Relaxed structures from a DFT study of a regular In-O bond near the interface of Al2O3 on cation-terminated In0.5Ga0.5As(001)

They can include metastable forms and reference structures, such as a clean host or a free molecule. Learned potentials proposed many of the starting structures, and made any amorphous part.

A reaction's end (Al58As48FGa28H3In28O98), relaxed in HSE06:
264
Lattice="11.849 0 0 0 11.7451 0 0.4268 0.5867 31.418" pbc="T T T"
In 6.515 5.639 0.029
In 0.504 0.102 0.081
Ga 9.087 3.13 0.077
O 7.873 10.585 0.13
Ga 2.672 3.302 0.237
In 11.42 6.611 0.276
In 6.146 0.052 0.465
Ga 8.972 9.27 0.844
Ga 2.932 9.163 0.851
As 4.404 4.728 1.522
As 7.659 1.806 1.658
As 10.269 4.7 1.653
As 1.7 1.668 1.837
As 1.554 7.467 1.824
As 7.542 7.459 1.757
As 10.565 10.767 1.878
As 4.448 10.618 2.017
In 0.064 3.22 3.119
In 5.948 3.264 3.082
Ga 9.043 0.364 3.219
Ga 3.12 6.079 3.182
Ga 8.907 6.067 3.244
In 6.022 8.957 3.295
In 0.101 9.113 3.316
Ga 3.032 0.343 3.4
As 1.706 4.633 4.63
As 7.66 10.537 4.624
As 4.491 1.796 4.72
As 10.337 1.833 4.711
As 7.54 4.625 4.695
As 4.359 7.582 4.73
As 10.325 7.567 4.675
As 1.702 10.543 4.793
In 6.065 0.242 6.129
In 0.122 6.124 6.114
Ga 8.986 9.072 6.131
In 11.913 0.309 6.162
Ga 3.062 3.217 6.156
Ga 8.948 3.223 6.181
In 5.999 6.131 6.171
Ga 3.052 9.073 6.223
As 7.618 1.719 7.64
As 1.691 1.753 7.625
As 4.412 4.669 7.645
As 10.355 4.681 7.61
As 1.675 7.592 7.641
As 7.602 7.627 7.612
As 10.339 10.543 7.614
As 4.449 10.554 7.627
Ga 3.06 0.272 9.077
Ga 8.991 0.257 9.1
In 6.016 3.193 9.094
In 11.935 3.21 9.098
Ga 3.051 6.135 9.099
Ga 8.992 6.158 9.057
In 6.016 9.082 9.107
In 11.926 9.077 9.088
As 7.631 4.689 10.526
As 1.673 10.556 10.54
As 4.42 1.729 10.558
As 10.368 1.717 10.575
As 1.667 4.698 10.565
As 4.425 7.591 10.564
As 10.358 7.586 10.559
As 7.615 10.544 10.57
In 6.048 0.3 12.034
Ga 3.037 3.212 11.985
Ga 9.005 3.234 11.994
In 6.049 6.137 12.028
Ga 8.982 9.049 11.998
Ga 3.014 9.056 11.982
In 11.963 0.26 12.074
In 11.949 6.151 12.083
As 4.415 4.666 13.443
As 4.421 10.503 13.386
As 1.69 1.801 13.501
As 7.625 1.833 13.473
As 10.381 4.634 13.538
As 7.705 7.535 13.518
As 10.323 10.494 13.476
As 1.661 7.656 13.553
In 6.039 9.038 14.81
Ga 3.114 12.02 14.813
Ga 8.99 0.306 14.852
Ga 3.046 6.096 14.91
In 6.004 3.277 14.972
In 11.94 3.199 15.092
Ga 9.051 6.058 15.067
In 11.801 9.016 15.059
As 1.59 10.7 16.225
As 4.55 1.601 16.325
As 4.478 7.519 16.337
As 7.48 10.758 16.278
As 10.369 1.58 16.483
As 7.658 4.581 16.538
As 1.738 4.72 16.482
As 10.381 7.458 16.68
H 5.509 10.362 16.861
F 4.639 10.493 17.268
Ga 2.891 9.038 17.416
Ga 8.743 9.115 17.514
Ga 3.065 2.962 17.643
In 6.394 6.473 17.8
In 0.433 0.505 18.019
Ga 8.908 2.851 17.996
O 1.521 7.988 18.18
In 0.471 6.2 18.305
In 6.061 0.592 18.355
O 7.325 8.213 18.391
O 1.621 2.149 18.587
O 7.888 1.539 18.945
O 4.341 3.349 18.962
H 9.691 3.745 19
O 2.816 10.002 19.115
O 8.773 10.164 19.126
O 3.399 6.031 19.529
O 4.307 0.734 19.615
Al 1.372 8.979 19.611
O 0.738 4.644 19.766
Al 4.602 4.85 19.808
O 6.091 5.841 19.792
Al 7.227 9.338 19.782
O 5.773 10.33 19.769
O 11.531 9.357 19.865
O 11.665 11.787 19.936
Al 1.17 2.978 20.078
Al 10.217 10.649 20.134
Al 4.056 10.8 20.145
O 11.798 6.973 20.474
Al 4.376 2.267 20.606
Al 8.057 1.493 20.77
O 11.494 2.517 20.834
O 6.299 2.208 20.891
Al 3.127 6.819 21.011
O 2.285 8.316 20.972
O 9.609 0.501 21.122
O 2.618 2.954 21.101
O 7.228 8.216 21.196
Al 0.481 5.532 21.251
O 4.784 4.028 21.39
Al 6.232 6.723 21.361
Al 11.034 8.356 21.351
O 9.616 9.553 21.419
O 8.601 3.112 21.506
Al 11.457 0.852 21.626
O 3.212 10.634 21.806
Al 6.734 3.694 21.91
O 7.391 11.953 21.937
Al 10.328 3.297 21.957
O 2.145 5.67 21.999
O 4.585 6.935 21.992
O 4.335 1.209 22.187
O 10.989 4.922 22.241
O 1.278 0.94 22.39
O 6.962 5.444 22.356
Al 3.087 4.098 22.452
O 9.924 7.403 22.478
Al 8.522 8.56 22.498
O 0.369 9.052 22.539
Al 2.186 9.26 22.477
Al 6.017 1.092 22.615
Al 9.023 11.495 22.809
Al 2.899 12.116 22.826
O 10.905 11.444 23.019
O 11.04 2.337 23.267
O 6.561 2.695 23.352
Al 10.31 6.043 23.499
O 1.634 3.756 23.62
O 2.916 8.11 23.638
O 4.183 4.769 23.702
O 8.581 9.967 23.669
Al 1.063 2.07 23.794
Al 3.836 6.573 23.809
O 7.629 7.693 23.836
Al 11.839 10.229 23.82
O 8.886 1.161 23.959
Al 7.314 5.99 24.041
O 1.82 10.336 24.072
O 8.983 5.184 24.248
O 6.21 0.467 24.383
O 2.822 1.291 24.366
O 11.781 6.369 24.449
Al 7.378 1.776 24.59
Al 1.21 5.117 24.736
O 5.3 6.818 24.749
Al 10.339 1.696 24.921
Al 8.202 8.947 25.097
Al 2.428 8.984 25.097
O 12.117 1.467 25.242
Al 5.061 4.682 25.249
O 6.823 4.796 25.244
O 11.053 9.567 25.242
O 2.656 5.949 25.257
O 6.382 9.558 25.404
O 9.502 7.574 25.554
Al 8.559 4.152 25.724
Al 11.429 7.779 25.709
O 10.263 3.372 25.806
Al 3.723 1.482 25.887
Al 5.422 8.172 25.901
Al 6.115 11.241 25.868
O 7.866 2.526 26.048
O 4.641 3.053 25.97
O 1.272 8.321 26.215
O 3.753 8.77 26.217
O 9.779 0.514 26.297
O 1.057 4.319 26.318
O 4.614 11.834 26.547
O 8.622 9.711 26.688
Al 10.314 10.518 26.698
Al 0.771 1.06 26.843
O 4.548 5.377 26.912
Al 2.641 5.118 27.022
O 2.423 1.498 27.127
Al 11.449 3.673 27.103
O 11.159 6.58 27.059
Al 9.396 6.667 27.058
O 6.592 7.486 27.091
O 12.126 11.188 27.065
O 6.982 12.065 27.223
O 8.727 5.067 27.259
Al 8.486 1.308 27.384
Al 2.628 8.105 27.595
Al 4.868 3.684 27.738
O 11.583 2.075 27.882
O 1.943 6.465 27.986
Al 7.656 8.855 28.03
Al 5.613 6.35 28.133
O 3.119 3.824 28.212
O 10.851 9.465 28.209
O 4.189 7.576 28.407
O 6.089 9.716 28.448
Al 5.443 12.138 28.359
O 4.932 2.116 28.475
O 8.747 2.698 28.528
O 6.265 4.64 28.484
Al 12.133 6.216 28.45
O 8.884 7.482 28.467
Al 0.4 10.413 28.609
Al 8.003 4.248 28.724
O 11.773 4.505 28.694
O 1.994 9.537 28.683
Al 3.104 1.968 28.76
O 9.266 12.092 28.852
O 3.742 11.916 29.145
Al 10.64 1.373 29.248
Al 5.219 8.575 29.427
Al 10.013 8.489 29.454
O 8.472 9.531 29.501
O 11.466 7.2 29.682
O 11.803 11.755 29.73
O 6.192 7.12 29.759
Al 3.057 10.486 29.757
Al 8.089 11.18 29.784
O 6.534 12.045 29.842
O 1.737 2.13 29.92
Al 0.654 3.534 30.023
O 8.316 4.764 30.446
O 10.901 2.675 30.559
O 4.203 9.387 30.58
H 4.145 3.243 30.686
O 1.501 4.637 31.077
O 10.45 8.796 31.183
O 2.174 10.784 31.245

A reaction's end (Al58As48FGa28H3In28O98), relaxed in HSE06:
264
Lattice="11.849 0 0 0 11.7451 0 0.4268 0.5867 31.418" pbc="T T T"
In 6.517 5.635 0.034
In 0.504 0.093 0.088
Ga 9.088 3.122 0.079
O 7.881 10.584 0.129
Ga 2.673 3.301 0.241
In 11.422 6.607 0.282
In 6.151 0.05 0.463
Ga 8.977 9.267 0.847
Ga 2.935 9.161 0.857
As 4.402 4.732 1.523
As 7.657 1.806 1.66
As 10.267 4.699 1.654
As 1.697 1.671 1.838
As 1.554 7.469 1.829
As 7.541 7.462 1.758
As 10.565 10.769 1.882
As 4.449 10.623 2.016
In 0.064 3.225 3.124
In 5.948 3.271 3.083
Ga 9.043 0.37 3.223
Ga 3.121 6.085 3.187
Ga 8.907 6.072 3.245
In 6.023 8.965 3.298
In 0.103 9.118 3.321
Ga 3.033 0.351 3.401
As 1.704 4.643 4.633
As 7.657 10.549 4.627
As 4.488 1.808 4.719
As 10.334 1.843 4.714
As 7.538 4.636 4.695
As 4.357 7.593 4.732
As 10.322 7.578 4.675
As 1.702 10.555 4.794
In 6.064 0.261 6.131
In 0.121 6.139 6.117
Ga 8.985 9.085 6.133
In 11.912 0.321 6.166
Ga 3.062 3.231 6.158
Ga 8.945 3.238 6.184
In 6 6.146 6.173
Ga 3.051 9.09 6.226
As 7.609 1.744 7.644
As 1.69 1.77 7.626
As 4.41 4.688 7.644
As 10.35 4.703 7.61
As 1.668 7.615 7.643
As 7.601 7.645 7.614
As 4.449 10.574 7.625
As 10.333 10.561 7.614
Ga 3.062 0.292 9.077
Ga 8.981 0.278 9.098
In 6.015 3.226 9.107
In 11.933 3.232 9.093
Ga 3.051 6.16 9.093
Ga 8.991 6.181 9.065
In 6.019 9.108 9.108
In 11.917 9.097 9.096
As 7.623 4.73 10.541
As 1.67 10.58 10.537
As 10.353 1.748 10.563
As 4.421 1.752 10.56
As 1.662 4.729 10.553
As 4.426 7.617 10.556
As 10.345 7.615 10.574
As 7.618 10.565 10.576
In 6.052 0.323 12.038
Ga 3.037 3.249 11.968
Ga 8.998 3.264 11.995
In 6.066 6.209 12.05
Ga 3.014 9.075 11.973
Ga 8.967 9.072 12.032
In 11.945 0.287 12.05
In 11.948 6.178 12.079
As 4.418 4.711 13.419
As 4.408 10.53 13.377
As 7.646 1.841 13.477
As 1.648 1.859 13.462
As 10.363 4.683 13.536
As 1.671 7.674 13.547
As 10.345 10.515 13.481
As 7.648 7.64 13.586
Ga 3.047 0.296 14.729
Ga 9.03 0.322 14.872
In 6.02 3.323 14.923
Ga 3.069 6.134 14.909
In 5.961 9.153 14.954
In 11.921 3.247 15.085
Ga 9.039 6.129 15.058
In 11.826 9.031 15.065
As 4.453 1.671 16.196
As 1.6 10.744 16.211
As 7.486 10.822 16.281
As 4.447 7.549 16.376
As 10.38 1.627 16.492
As 7.665 4.599 16.516
As 1.744 4.75 16.466
As 10.403 7.49 16.686
Ga 8.744 9.147 17.481
Ga 3.007 9.237 17.458
Ga 3.043 2.986 17.625
F 4.74 10.313 17.57
In 6.376 6.465 17.775
In 0.424 0.512 18.009
In 6.029 0.65 18.01
Ga 8.887 2.876 17.994
O 1.6 8.06 18.169
In 0.582 6.247 18.31
O 7.38 8.169 18.392
O 1.647 2.128 18.59
O 7.831 1.561 18.89
O 4.348 3.307 18.948
H 5.396 9.817 18.864
H 9.655 3.763 19.015
O 8.749 10.155 19.141
O 2.699 10.144 19.185
O 3.378 5.993 19.526
O 4.527 0.636 19.615
Al 1.357 9.002 19.61
O 0.751 4.626 19.757
Al 4.595 4.819 19.796
O 6.075 5.824 19.778
Al 7.353 9.19 19.837
O 5.617 9.867 19.834
O 11.502 9.331 19.863
O 11.66 11.762 19.929
Al 1.184 2.962 20.074
Al 10.208 10.632 20.138
Al 3.978 10.811 20.21
O 11.829 6.959 20.475
Al 4.434 2.23 20.578
Al 8.025 1.463 20.715
O 11.504 2.492 20.827
O 6.312 2.204 20.911
Al 3.121 6.805 21.001
O 2.305 8.323 20.958
O 9.588 0.476 21.099
O 2.637 2.911 21.089
Al 0.486 5.504 21.243
O 7.274 8.119 21.24
Al 11.033 8.327 21.346
O 4.785 4.009 21.379
Al 6.218 6.664 21.364
O 9.582 9.508 21.404
O 8.602 3.076 21.494
Al 11.457 0.827 21.613
Al 10.327 3.268 21.941
Al 6.763 3.665 21.922
O 3.215 10.621 21.857
O 7.362 11.896 21.893
O 2.148 5.649 21.995
O 4.578 6.907 21.989
O 4.338 1.174 22.163
O 10.988 4.894 22.229
O 1.274 0.916 22.395
Al 3.099 4.07 22.434
O 6.965 5.41 22.368
O 9.946 7.374 22.493
Al 8.542 8.512 22.537
O 0.364 9.034 22.528
Al 2.177 9.234 22.486
Al 6.023 1.07 22.608
Al 9.006 11.467 22.79
Al 2.898 12.116 22.845
O 10.894 11.409 22.986
O 11.03 2.313 23.261
O 6.563 2.666 23.36
Al 10.32 6.003 23.501
O 1.63 3.735 23.606
O 2.907 8.082 23.64
O 4.183 4.74 23.698
O 8.583 9.941 23.673
Al 1.047 2.057 23.788
Al 3.831 6.543 23.803
Al 11.829 10.209 23.816
O 8.877 1.126 23.945
O 7.639 7.664 23.867
Al 7.314 5.964 24.053
O 1.805 10.306 24.083
O 8.984 5.16 24.252
O 2.826 1.286 24.37
O 6.212 12.178 24.373
O 11.782 6.338 24.454
Al 7.377 1.743 24.594
Al 1.215 5.09 24.733
O 5.297 6.792 24.744
Al 10.328 1.673 24.918
Al 8.201 8.93 25.114
Al 2.42 8.955 25.102
O 12.109 1.437 25.233
O 11.048 9.548 25.241
Al 5.058 4.665 25.251
O 6.822 4.772 25.253
O 2.658 5.923 25.254
O 6.378 9.535 25.404
O 9.506 7.56 25.571
Al 8.559 4.129 25.729
Al 11.423 7.756 25.717
O 10.264 3.351 25.804
Al 3.721 1.469 25.895
Al 5.419 8.146 25.898
Al 6.11 11.218 25.867
O 7.873 2.5 26.042
O 4.64 3.037 25.974
O 1.266 8.297 26.223
O 3.749 8.741 26.217
O 9.773 0.494 26.291
O 1.06 4.291 26.314
O 4.611 11.817 26.543
O 8.617 9.697 26.698
Al 10.312 10.5 26.7
Al 0.765 1.04 26.838
O 4.545 5.362 26.914
Al 2.639 5.097 27.023
O 2.417 1.48 27.127
Al 11.449 3.655 27.103
Al 9.397 6.646 27.069
O 11.159 6.552 27.065
O 6.587 7.467 27.092
O 12.12 11.17 27.067
O 6.978 12.047 27.217
O 8.725 5.047 27.263
Al 8.484 1.289 27.386
Al 2.626 8.084 27.602
Al 4.866 3.668 27.742
O 11.577 2.055 27.878
O 1.942 6.444 27.988
Al 7.651 8.837 28.038
Al 5.609 6.335 28.139
O 3.117 3.804 28.213
O 10.848 9.446 28.21
O 4.184 7.559 28.416
O 6.082 9.702 28.447
Al 5.443 12.119 28.36
O 4.929 2.097 28.473
O 8.726 2.679 28.529
O 6.259 4.627 28.491
Al 12.133 6.196 28.459
O 8.881 7.466 28.475
Al 0.398 10.394 28.611
Al 7.996 4.233 28.731
O 11.775 4.484 28.694
O 1.992 9.519 28.686
Al 3.1 1.949 28.761
O 9.271 12.076 28.848
O 3.74 11.899 29.141
Al 10.648 1.351 29.252
Al 5.215 8.562 29.431
Al 10.011 8.475 29.459
O 8.468 9.517 29.506
O 11.463 7.184 29.686
O 11.806 11.736 29.733
O 6.195 7.112 29.759
Al 3.054 10.472 29.76
Al 8.093 11.169 29.786
O 6.537 12.031 29.839
O 1.735 2.114 29.92
Al 0.654 3.519 30.027
O 8.316 4.755 30.447
O 10.9 2.66 30.557
O 4.201 9.376 30.584
H 4.144 3.239 30.688
O 1.502 4.629 31.072
O 10.454 8.793 31.183
O 2.174 10.776 31.247

A reaction's end (Al58As48FGa28H3In28O98), relaxed in r2SCAN:
264
Lattice="11.849 0 0 0 11.7451 0 0.4268 0.5867 31.418" pbc="T T T"
In 6.542 5.633 0.023
In 0.478 0.116 0.067
Ga 9.109 3.137 0.102
O 7.891 10.6 0.136
Ga 2.677 3.311 0.243
In 11.444 6.612 0.277
In 6.147 0.069 0.46
Ga 2.927 9.175 0.867
Ga 8.991 9.282 0.855
As 4.402 4.744 1.515
As 7.667 1.815 1.662
As 10.277 4.714 1.663
As 7.555 7.47 1.749
As 1.703 1.67 1.831
As 1.567 7.47 1.832
As 10.568 10.783 1.889
As 4.445 10.634 2.014
In 0.073 3.223 3.122
In 5.944 3.275 3.079
Ga 9.043 0.37 3.226
Ga 3.128 6.084 3.188
Ga 8.906 6.077 3.246
In 6.024 8.965 3.286
In 0.104 9.118 3.319
Ga 3.029 0.352 3.4
As 1.716 4.637 4.634
As 7.663 10.542 4.624
As 4.488 1.804 4.72
As 10.335 1.842 4.713
As 7.545 4.632 4.694
As 4.36 7.592 4.73
As 10.321 7.574 4.677
As 1.71 10.549 4.795
In 6.064 0.247 6.129
In 0.123 6.128 6.115
Ga 8.985 9.078 6.132
In 11.913 0.313 6.164
Ga 3.065 3.221 6.159
Ga 8.948 3.229 6.181
In 6 6.138 6.172
Ga 3.055 9.08 6.225
As 7.623 1.724 7.639
As 1.697 1.757 7.626
As 4.41 4.674 7.646
As 10.351 4.686 7.61
As 1.681 7.597 7.641
As 7.608 7.633 7.614
As 10.335 10.546 7.614
As 4.446 10.559 7.629
Ga 3.06 0.275 9.078
Ga 8.991 0.261 9.1
In 6.017 3.196 9.096
In 11.935 3.212 9.099
Ga 3.051 6.138 9.098
Ga 8.993 6.163 9.058
In 6.016 9.086 9.111
In 11.926 9.079 9.089
As 7.636 4.692 10.525
As 1.676 10.559 10.54
As 4.416 1.732 10.559
As 10.364 1.719 10.576
As 1.671 4.702 10.564
As 4.42 7.593 10.564
As 10.355 7.586 10.561
As 7.622 10.547 10.571
In 6.05 0.303 12.035
Ga 3.038 3.215 11.983
Ga 9.006 3.238 11.994
In 6.049 6.138 12.029
Ga 3.012 9.057 11.979
Ga 8.984 9.05 11.999
In 11.962 0.259 12.076
In 11.948 6.149 12.087
As 4.411 4.667 13.443
As 4.417 10.501 13.382
As 1.694 1.806 13.497
As 7.631 1.84 13.472
As 10.379 4.631 13.545
As 7.71 7.536 13.517
As 10.319 10.492 13.479
As 1.664 7.658 13.553
Ga 3.116 0.278 14.801
Ga 8.991 0.31 14.848
In 6.034 9.033 14.81
Ga 3.043 6.097 14.907
In 6.005 3.28 14.976
In 11.94 3.192 15.102
Ga 9.05 6.059 15.069
In 11.799 9.012 15.067
As 1.603 10.7 16.211
As 4.542 1.599 16.318
As 4.474 7.512 16.337
As 7.478 10.764 16.268
As 10.371 1.561 16.492
As 7.668 4.577 16.543
As 1.74 4.726 16.48
As 10.369 7.461 16.689
H 5.544 10.381 16.863
F 4.657 10.488 17.281
Ga 2.903 9.046 17.406
Ga 8.74 9.131 17.511
Ga 3.065 2.965 17.629
In 6.402 6.477 17.795
In 0.453 0.485 18.028
Ga 8.924 2.849 17.992
O 1.524 7.998 18.167
In 0.469 6.205 18.307
In 6.053 0.598 18.36
O 7.319 8.23 18.39
O 1.625 2.151 18.578
O 7.901 1.539 18.939
O 4.345 3.354 18.948
H 9.707 3.738 18.995
O 2.808 10.016 19.106
O 8.767 10.185 19.125
O 3.4 6.042 19.515
O 4.279 0.742 19.608
Al 1.367 8.99 19.598
O 0.749 4.649 19.765
Al 4.606 4.857 19.791
O 6.099 5.846 19.793
Al 7.224 9.354 19.784
O 11.517 9.355 19.845
O 5.768 10.346 19.774
O 11.685 11.785 19.958
Al 1.168 2.978 20.069
Al 10.216 10.662 20.13
Al 4.046 10.808 20.145
O 11.797 6.977 20.476
Al 4.367 2.272 20.597
Al 8.056 1.494 20.763
O 11.489 2.524 20.824
O 6.294 2.205 20.881
Al 3.129 6.828 21.001
O 2.277 8.322 20.964
O 9.612 0.511 21.122
O 2.615 2.955 21.095
O 7.229 8.229 21.198
Al 0.486 5.536 21.252
Al 11.028 8.362 21.346
O 4.783 4.035 21.378
Al 6.233 6.734 21.362
O 9.615 9.571 21.425
O 8.594 3.118 21.503
Al 11.456 0.865 21.637
O 3.21 10.632 21.807
Al 6.728 3.701 21.902
O 7.385 11.946 21.929
Al 10.324 3.305 21.951
O 2.152 5.677 21.996
O 4.584 6.945 21.99
O 4.328 1.215 22.182
O 10.99 4.927 22.239
O 1.279 0.941 22.391
Al 3.089 4.098 22.447
O 6.956 5.451 22.358
O 9.92 7.411 22.478
Al 8.519 8.571 22.501
O 0.362 9.065 22.534
Al 2.18 9.26 22.476
Al 6.011 1.091 22.608
Al 9.014 11.501 22.813
Al 2.898 12.114 22.828
O 10.895 11.458 23.041
O 11.04 2.333 23.255
O 6.547 2.703 23.349
Al 10.308 6.046 23.495
O 1.632 3.76 23.616
O 2.909 8.112 23.643
O 4.186 4.763 23.7
O 8.576 9.977 23.681
Al 1.071 2.071 23.799
Al 3.835 6.572 23.807
O 7.628 7.696 23.835
Al 11.833 10.236 23.828
O 8.864 1.18 23.954
Al 7.304 5.995 24.044
O 1.817 10.345 24.079
O 8.981 5.183 24.241
O 6.195 0.468 24.377
O 2.823 1.297 24.365
O 11.782 6.372 24.446
Al 7.355 1.788 24.599
Al 1.209 5.117 24.738
O 5.307 6.813 24.743
Al 10.34 1.682 24.902
Al 8.198 8.945 25.103
Al 2.428 8.991 25.106
O 12.118 1.456 25.239
Al 5.065 4.663 25.247
O 6.827 4.79 25.248
O 11.044 9.56 25.245
O 2.659 5.947 25.261
O 6.376 9.548 25.396
O 9.496 7.567 25.558
Al 8.562 4.144 25.713
Al 11.428 7.776 25.712
O 10.261 3.36 25.788
Al 3.72 1.468 25.888
Al 5.42 8.163 25.901
Al 6.101 11.231 25.853
O 4.654 3.033 25.968
O 7.851 2.524 26.07
O 1.27 8.319 26.222
O 3.753 8.761 26.227
O 9.773 0.5 26.276
O 1.06 4.308 26.317
O 4.596 11.806 26.542
O 8.612 9.702 26.702
Al 10.306 10.509 26.705
Al 0.766 1.049 26.846
O 4.559 5.363 26.913
Al 2.646 5.108 27.027
O 2.421 1.493 27.129
Al 11.443 3.666 27.096
O 11.163 6.568 27.057
Al 9.398 6.652 27.061
O 6.593 7.474 27.089
O 12.121 11.176 27.069
O 6.97 12.051 27.208
O 8.746 5.041 27.26
Al 8.482 1.276 27.368
Al 2.623 8.097 27.606
Al 4.884 3.664 27.74
O 11.574 2.069 27.876
O 1.941 6.453 27.991
Al 7.647 8.837 28.04
Al 5.622 6.333 28.136
O 3.131 3.811 28.215
O 10.839 9.451 28.216
O 4.186 7.56 28.418
O 6.072 9.713 28.446
Al 5.438 12.101 28.357
O 4.94 2.09 28.47
O 8.824 2.662 28.541
O 6.292 4.613 28.483
Al 12.13 6.205 28.455
O 8.882 7.463 28.472
Al 12.23 10.414 28.626
Al 8.037 4.217 28.726
O 11.768 4.495 28.694
O 1.978 9.524 28.698
Al 3.106 1.954 28.763
O 9.255 12.045 28.821
Al 10.577 1.409 29.232
O 3.733 11.901 29.151
Al 5.211 8.567 29.439
Al 10.008 8.474 29.466
O 8.451 9.5 29.527
O 11.45 7.184 29.685
O 11.766 11.771 29.726
O 6.206 7.117 29.752
Al 3.041 10.474 29.77
Al 8.092 11.159 29.793
O 6.537 12.027 29.836
O 1.741 2.131 29.921
Al 0.655 3.535 30.025
O 8.344 4.749 30.439
O 10.908 2.675 30.574
O 4.196 9.382 30.594
H 4.146 3.251 30.692
O 1.506 4.651 31.072
O 10.473 8.816 31.185
O 2.153 10.78 31.255
